Computed values

tetragonal Nb3TaCN3 (P4mm); r2SCAN; a 3.096 angstrom; unit-cell parameter c 9.057 angstrom; theoretical density 9.823 g/cc; ⟨dNN⟩ 2.195 angstrom